DFT results

Task: estimate the HSE06 result for Li2Cs3I5 (space group #44).
Answer: computed band gap 4.79 eV

Q: What does HSE06 give for SnZnMn (space group #129) (remark: not the ground state)?
A: The computed band gap is 0.00 eV.